Simulation summary

Formula & Case & Theory & As–Ge distance to the 4 nearest Ge neighbors [Å] & Force constant k of the As–Ge stretch (4 nearest Ge atoms) [eV/Å²] \\
\hline
diamond-cubic Ge & point defect As_Ge, net charge +1 e & DFT (r2SCAN) & 2.51 & 5.2 \\